DFT results

Compound & Symmetry & Method & Permittivity at 633 nm (ε1) & Permittivity at 633 nm (ε2) \\
\hline
AuRhSnS$_{3}$ & Cmcm, orthorhombic & r²SCAN & 8.7 & 14 \\